DFT results

GaAlAsSb in R3m by PBEsol => volume per atom 25.8 Å³ per atom
monoclinic Ga4HfO8 in C2/m, #12 by MACE-MPA-0 (machine-learned potential) => softest optical mode frequency at q = 0 (negative if unstable) 93.47 cm⁻¹